Calculated properties

At the r2SCAN with spin–orbit coupling level, YCo2Al (space group Pmma, No. 51) shows a magnetocrystalline anisotropy constant of 0.67 MJ/m³, an E_MCA of 0.14 meV per magnetic atom, an anisotropy field Ba of 3.0 T, a dimensionless magnetic hardness (κ) of 1.62 and a theoretical maximum energy product of 64 kJ/m³.

At the r2SCAN+rVV10 with HSE06 band edges level, a cadmium self-interstitial in ordered Mg0.5Cd0.5Se (space group P3m1, No. 156) (remark: further charges may be stable) shows an ε(2+/1+) − Ev of 1.79 eV and an Ec − ε(2+/1+) of 0.57 eV.